According to r2SCAN+rVV10, the etch step SF4(g) → F (on 1 Al) + SF3 (on 1 O) (SF4 breaking its S-F bond) on bare α-Al2O3(1-102) (1.22 nm² cell) (remark: charges from the smooth valence density) has a total Bader charge of the atoms that came from the gas (with the products adsorbed) of -0.33 e.